First-principles data

- an extra Sn atom in amorphous Ru70Ta30, relaxed from the largest voids, mean over sites: r²SCAN (remark: a learned potential made the glass) Bader partial charge of tin at the transition state of the lowest-activation-energy hop 0.23 e, Bader volume of Sn at the saddle point of the lowest-barrier hop 16.5 Å3, atomic magnetic moment of Sn at the saddle of the minimum-barrier hop 0 μB, d$_{NN}$(Sn) at the saddle point of the lowest-barrier hop 2.53 Å